Simulation summary

Task: estimate the DFT-r2SCAN result for the (11-21) facet of hexagonal nickel nitride (remark: on (11−21), nearest to Ni).
Answer: barrier to splitting adsorbed H2S in r2SCAN 0.16 eV and transition-state energy for splitting H2S in r2SCAN -1.05 eV

Task: estimate the DFT-r2SCAN result for the (111) surface of NiCu3 [Pm-3m] (remark: on (111), nearest to Ni).
Answer: barrier to splitting adsorbed H2S in r2SCAN 0.23 eV, energy of H2S's fragments side by side in r2SCAN -1.61 eV and transition-state energy for splitting H2S in r2SCAN -0.58 eV

Q: What does DFT-r2SCAN give for the (100) facet of PtHg2 [#123] (remark: on (100), nearest to Pt)?
A: The barrier to splitting adsorbed H2S in r2SCAN is 0.22 eV, the transition-state energy for splitting H2S in r2SCAN is -0.05 eV and the energy of H2S's fragments side by side in r2SCAN is -0.51 eV.

Task: estimate the DFT-r2SCAN result for the (011) facet of B31 nickel monosilicide (remark: on (011), S nearest to Si, H to Ni).
Answer: barrier to splitting adsorbed H2S in r2SCAN 0.02 eV and transition-state energy for splitting H2S in r2SCAN -0.33 eV

Q: What does DFT-r2SCAN give for the (10-10) facet of Pd6SiTe2 [#189] (remark: on (10−10), next to Pd)?
A: The barrier to splitting adsorbed H2S in r2SCAN is 0.27 eV, the transition-state energy for splitting H2S in r2SCAN is -0.27 eV and the energy of H2S's fragments side by side in r2SCAN is -0.98 eV.

Task: estimate the DFT-r2SCAN result for the (001) facet of MnPd5Cd4 [#10] (remark: on the second side of (001), next to Pd).
Answer: barrier to splitting adsorbed H2S in r2SCAN 0.35 eV and transition-state energy for splitting H2S in r2SCAN -0.03 eV

Q: What does DFT-r2SCAN give for the (101) facet of rammelsbergite (nickel diarsenide) [#58] (remark: on (101), S next to Ni, H to As)?
A: The barrier to splitting adsorbed H2S in r2SCAN is 0.30 eV, the barrier to splitting gaseous H2S in r2SCAN is 0.17 eV, the energy of H2S's fragments side by side in r2SCAN is -0.02 eV and the transition-state energy for splitting H2S in r2SCAN is 0.17 eV.